wurtzite AlN (P63mc), Li-on-Al substitution paired with a Sc-on-Al substitution (Li_Al–Sc_Al), charge +1, spin 3/2, about Cs symmetry, nucleus: Al with 4 N at 1.87 to 1.89 Å, 3.81 Å from the atom with the most spin, mean of 2 alike / HSE06 (remark: the isotropic part lacks core polarization) / smallest-magnitude principal component of A(²⁷Al): -7.92 MHz / intermediate-magnitude principal value of the ²⁷Al hyperfine tensor: -8.95 MHz / aluminum-27 A-tensor principal value with the largest magnitude: -9.11 MHz
alpha-Al2O3 (R-3c), Zn-on-Al substitution paired with a Zr-on-Al substitution (Zn_Al–Zr_Al), charge +1, spin 1/2, about C1 symmetry, nucleus: Al with 6 O at 1.85 to 1.96 Å, 1.93 Å from the atom with the most spin / HSE06 (remark: the isotropic part lacks core polarization) / smallest-magnitude principal component of A(²⁷Al): -12.8 MHz / intermediate-magnitude principal value of the ²⁷Al hyperfine tensor: -15.4 MHz / aluminum-27 A-tensor principal value with the largest magnitude: -15.5 MHz